Calculated properties

Q: What does DFT-r2SCAN give for YZr4N4 (space group I4/m)?
A: The elongation ratio of the Wulff shape is 1.05, the flatness of the equilibrium crystal shape is 1, the Wulff area ratio A_{hkl}/A_total for the dominant form is 58.5 %, the weighted surface energy of the Wulff shape is 1.52 J/m^2, the formation energy E_f of 5 nm NPs is -1.542 eV atom⁻¹ and the sphericity of the Wulff shape is 0.83.

Task: estimate the DFT-r2SCAN result for HfSe (space group P-6m2).
Answer: elongation ratio of the Wulff shape 1, flatness of the equilibrium crystal shape 1.143, Wulff area ratio A_{hkl}/A_total for the dominant form 45 %, weighted surface energy of the Wulff shape 1.49 J/m^2, formation energy E_f of 5 nm NPs -1.107 eV atom⁻¹ and sphericity of the Wulff shape 0.96

Task: estimate the DFT-r2SCAN result for alpha-chromic oxide.
Answer: elongation ratio of the Wulff shape 1, flatness of the equilibrium crystal shape 1.02, Wulff area ratio A_{hkl}/A_total for the dominant form 70 %, weighted surface energy of the Wulff shape 1.74 J/m^2, formation energy E_f of 5 nm NPs -2.294 eV atom⁻¹ and sphericity of the Wulff shape 0.89

Q: What does r²SCAN+U give for double perovskite strontium nickel tungstate (space group I4/m)?
A: The elongation ratio of the Wulff shape is 1.047, the flatness of the equilibrium crystal shape is 1, the Wulff area ratio A_{hkl}/A_total for the dominant form is 32 %, the weighted surface energy of the Wulff shape is 1.23 J/m^2, the formation energy E_f of 5 nm NPs is -2.508 eV atom⁻¹ and the sphericity of the Wulff shape is 0.95.

Q: What does r²SCAN+rVV10 give for Si4AsTe5 (space group Immm) (remark: with most of the surface rearranged)?
A: The elongation ratio of the Wulff shape is 2.68, the flatness of the equilibrium crystal shape is 1.22, the Wulff area ratio A_{hkl}/A_total for the dominant form is 83 %, the weighted surface energy of the Wulff shape is 0.14 J/m^2, the formation energy E_f of 5 nm NPs is 0.266 eV atom⁻¹ and the sphericity of the Wulff shape is 0.74.

Task: estimate the DFT-r2SCAN result for Zr5Sb3O (space group P6_3/mcm).
Answer: elongation ratio of the Wulff shape 1, flatness of the equilibrium crystal shape 1.34, Wulff area ratio A_{hkl}/A_total for the dominant form 61 %, weighted surface energy of the Wulff shape 1.039 J/m^2, formation energy E_f of 5 nm NPs -1.059 eV atom⁻¹ and sphericity of the Wulff shape 0.93

Task: estimate the DFT-r2SCAN result for Mn5Co3 (space group Cmmm).
Answer: elongation ratio of the Wulff shape 1.01, flatness of the equilibrium crystal shape 1.01, weighted surface energy of the Wulff shape 2.297 J/m^2, formation energy E_f of 5 nm NPs 0.056 eV atom⁻¹ and sphericity of the Wulff shape 0.96

Q: What does r²SCAN+rVV10 give for Sc6SbSe5 (space group C2/m)?
A: The elongation ratio of the Wulff shape is 1, the flatness of the equilibrium crystal shape is 1.1, the weighted surface energy of the Wulff shape is 0.657 J/m^2, the formation energy E_f of 5 nm NPs is -1.580 eV atom⁻¹ and the sphericity of the Wulff shape is 0.81.